Calculated properties

Compound & Space group & System & Theory & Remark & Result & measured \\
\hline
Bi$_{2}$O$_{4}$Sr & C2/m & gap: own, wavelength: 193, period: 100, width: 30, height: 150 & Meep, on r²SCAN+rVV10 & - & wire-grid extinction ratio at 193 nm 32.2 dB; wire-grid transmittance at 193 nm 29 % & - \\
AlCu$_{2}$InS$_{3}$Te & P1 & - & HSE06 & - & calculated band gap 1.70 eV & - \\
Li$_{2}$O$_{6}$TeTi & Pnn2 & - & r²SCAN+rVV10 & - & volume 10.3 Å³/atom & - \\
HgSe$_{4}$Zn$_{3}$ & Pmn2$_{1}$ & temperature: 600, bands: hse06, carriers: holes, doping: 19 & strained cells' levels (r²SCAN, without spin-orbit coupling) & - & holes' deformation potential 2.4 eV & - \\
In$_{3}$K$_{2}$Mg$_{5}$ & I4/mmm & - & anisotropic Eliashberg theory in r²SCAN & - & superconducting temperature by anisotropic Eliashberg theory in r2SCAN, with any correction for spin-orbit coupling 0.0 K & - \\
CaGe$_{3}$Sr$_{4}$ & I4/mcm & - & r2SCAN & - & density 3.96 g/cm³; energy above competing phases 12 meV/atom; cohesive energy 3.30 eV/atom; states at Fermi level 0.10 per eV per atom & - \\
Fe$_{3}$NbNi$_{12}$ & P4/mmm & - & r2SCAN & the magnetic order is undecided & net magnetic moment 0.00 μB/atom & - \\
β-silicon nitride & - & - & r2SCAN & - & lowest optical vibration 185 cm⁻¹; width of negative permittivity between 770 and 1250 cm⁻¹ 207.2 cm⁻¹ & - \\
A15 Mo3Al & Pm-3n & - & r2SCAN & - & density 8.64 g/cm³; energy above competing phases -128 meV/atom; cohesive energy 5.38 eV/atom; states at Fermi level 0.43 per eV per atom & density = 8.619 g/cm³ (X-ray) \\
AsSc$_{4}$Te$_{3}$ & Cmmm & - & the Boltzmann equation for a metal (r²SCAN, scaled by Ziman's formula, with PBEsol's spin-orbit correction) & - & phonon-limited resistivity at 77 K by Ziman's formula in r2SCAN, with any correction for spin-orbit coupling 7.33 μΩ cm & - \\
ZrNF & P21/c & - & HSE06 & - & lattice thermal conductivity along a at 300 K by the Boltzmann equation in HSE06 3.64 W/(m K); lattice thermal conductivity along b at 300 K by the Boltzmann equation in HSE06 6.55 W/(m K); lattice thermal conductivity along c at 300 K by the Boltzmann equation in HSE06 7.97 W/(m K); free path beyond which half of the heat is carried at 300 K by the Boltzmann equation in HSE06 5.3 nm; mean lattice thermal conductivity with one isotope of each element at 300 K by the Boltzmann equation in HSE06 6.10 W/(m K); share of the heat-carrying phonons' scattering that is by four-phonon collisions at 300 K by the Boltzmann equation in HSE06 8.2 % & - \\
CuInMg$_{4}$(3 3 2) surface & I422 & - & r2SCAN & - & surface energy 0.73 J/m2 & - \\